Formula & Symmetry & Case & Functional & Result \\
\hline
monoclinic FeO₈Ru₂Sc & #13 & - & r2SCAN+U & cell volume per atom 10.7 Å³ per atom \\
orthorhombic rhodium oxyhydroxide & #58 & no spin & r2SCAN & formation energy per atom -1.02 eV per atom \\
trigonal GeI₅InSr₃ & #156 & - & HSE06 & calculated Eg (direct) 0.85 eV \\
tetragonal BeNaP & #129 & - & HSEsol & net spin moment 0.00 μB/atom \\